silanol-terminated SiO2 (α-cristobalite, (101) face) with 4.9 single ≡Si–OH sites per nm², N atom (in C3H9NSi; bonded to 2 C and Si; accepting an H bond from O) of the adsorbed product of the step O-SiMe2(NMe2)* + H → O-SiMe(NMe2)* + CH4 (earlier: SiMe2(NMe2)2 binds at O-H and loses NMe2 as HNMe2), surface coverage 0.61 nm⁻² / r2SCAN ΔSCF on r2SCAN+rVV10 geometries (remark: not checked against measurements; the product may have lower forms) / core-level N 1s binding-energy shift (relative to N bonded to 2 C and Si in gaseous SiMe2(NMe2)2) 0.91 eV / initial-state part of the N 1s shift (relative to N bonded to 2 C and Si in gaseous SiMe2(NMe2)2) 1.73 eV / final-state (screening) part of the N 1s shift (relative to N bonded to 2 C and Si in gaseous SiMe2(NMe2)2) -0.82 eV